At the DFT-r2SCAN level, orthorhombic GaGe2Sc2 [Immm, orthorhombic] shows a CIELAB lightness L* of 78, a redness (a*) of 2, a colour coordinate b* of 2 and a CIELAB chroma C* of 3.
At the DFT-r2SCAN level, ScTaIr2 [Pm] shows a CIELAB lightness L* of 78, a redness (a*) of 0.00, a colour coordinate b* of 2 and a CIELAB chroma C* of 2.
At the DFT-r2SCAN level, CrB-type BNb [Cmcm, orthorhombic] shows a CIELAB lightness L* of 77, a redness (a*) of 2, a colour coordinate b* of 8 and a CIELAB chroma C* of 8.
According to DFT-r2SCAN, monoclinic PdS2Sc6Se3 [C2/m, monoclinic] has a CIELAB lightness L* of 68, a redness (a*) of 8, a colour coordinate b* of 21 and a CIELAB chroma C* of 22.
At the DFT-r2SCAN level, monoclinic Au6In2Sn [C2/m, monoclinic] shows a CIELAB lightness L* of 86, a redness (a*) of -1, a colour coordinate b* of 2 and a CIELAB chroma C* of 2.
According to DFT-r2SCAN, ScCo4Ru [F-43m] has a CIELAB lightness L* of 82, a redness (a*) of 3, a colour coordinate b* of 1 and a CIELAB chroma C* of 3.
According to DFT-r2SCAN, tetragonal B2Mg2Rh5Ti [P4/mbm, tetragonal] has a CIELAB lightness L* of 75, a redness (a*) of -2, a colour coordinate b* of -3 and a CIELAB chroma C* of 4.
According to DFT-r2SCAN, tetragonal AuBa2La [P4mm, tetragonal] has a CIELAB lightness L* of 79, a redness (a*) of -4, a colour coordinate b* of 8 and a CIELAB chroma C* of 9.
At the DFT-r2SCAN level, monoclinic Ga2OSc4 [P21/m, monoclinic] shows a CIELAB lightness L* of 75, a redness (a*) of 3, a colour coordinate b* of 8 and a CIELAB chroma C* of 8.
According to DFT-r2SCAN, tetragonal Rh2Si2Tb [I4/mmm, tetragonal] has a CIELAB lightness L* of 79, a redness (a*) of -5, a colour coordinate b* of 13 and a CIELAB chroma C* of 14.
At the DFT-r2SCAN level, tetragonal B2Co2Hf [I4/mmm, tetragonal] shows a CIELAB lightness L* of 80, a redness (a*) of 1, a colour coordinate b* of 7 and a CIELAB chroma C* of 7.
According to DFT-r2SCAN, orthorhombic B4NiSc [Pbam, orthorhombic] has a CIELAB lightness L* of 70, a redness (a*) of 3, a colour coordinate b* of 2 and a CIELAB chroma C* of 3.